Simulation summary

compound	symmetry	system	method	maximum first-shell Ti–neighbour separation r_max [angstrom]	perpendicular strain ε⊥ along the (001) normal [%]
NbTi3C4	Pmmm	+1.2% biaxial strain in the (001) plane	PBEsol	2.194	-0.638